First-principles data

[r²SCAN] Ru9Pt (space group No. 187): mean atomic volume = 13.7 A^3/atom